r²SCAN on HSE06 geometries run on polar orthorhombic hafnium(IV) oxide (Pca21), La atom occupying a Hf lattice site adjacent to a Ta atom occupying a Hf lattice site, charge -1, spin 1/2, about C1 symmetry, nucleus: O with 2 Hf at 2.06 to 2.16 Å, 1 Ta at 2.17 Å and 1 La at 2.89 Å, 2.17 Å from the atom with the most spin (remark: the electron may be partly the host's own) finished: ¹⁷O quadrupole coupling constant = 1.33 MHz, integrated spin magnetization in the atom's Voronoi volume = 0.046 electrons